GGA-PBEsol run on hydroxylated (101) face of α-cristobalite SiO₂ with 4.9 OH nm⁻² present as single silanols, band of the symmetric C-H stretch of CH3 bonded to O (2 modes per cell) at the reacting site after the step O-Hf(OMe)3* + H2S → O-Hf(OMe)2(SH)* + MeOH (earlier: Hf(OMe)4 monomer binds at O-H and loses OMe as MeOH), supercell cross-section 1.6 nm² (remark: such values missed their lab check in r2SCAN+rVV10; the product may have lower forms) finished: intensity-weighted ⟨ν̃_harm⟩ = 2914 cm⁻¹